Compound, Symmetry, Case, Functional, Remark, CBM depth below vacuum [eV]
Rb₃LaCl₆(010), "C2/m, No. 12", 12.0 Å thick film, PBEsol, -, 2.7
Tl2MnSnTe4, I-42m, "(100) surface, 12.6 Å film", PBEsol, not the ground state, 4.6
FeF₂(110), "C2/m, No. 12", 9.2 Å thick film, HISS, not the ground state; doubtful: this k-mesh is coarse for a metal, 2.1
ZrS2IBr, P-1, "sheet, 2 layers", HSE06+D3, -, 4.3
Ga5P4Sb, Cm, "(010) surface, 7.9 Å film", PBEsol, -, 4.2
H₂P₂ZrO₆, -, two-dimensional structure, PBEsol, -, 2.2
ZnMoF6, R-3, "(11-20) surface, 5.2 Å film", r2SCAN+rVV10, -, 4.4
MgI₂, "R-3m, No. 166", "two-dimensional structure, 2 ML", HISS, -, 2.4
In₅NP₃As(11-20), "R3m, No. 160", 4.1 Å thick film, WC, -, 3.6
Sr₂Nb₂O₇(110), "C2/m, No. 12", 16.9 Å thick film, HSE03, -, 1.8
In₃Ga₂P₂As₃(010), "Cm, No. 8", 8.2 Å thick film, PBEsol, -, 4.0
SrY₂Te₄(110), "Cmcm, No. 63", 8.3 Å thick film, HSE06, -, 3.4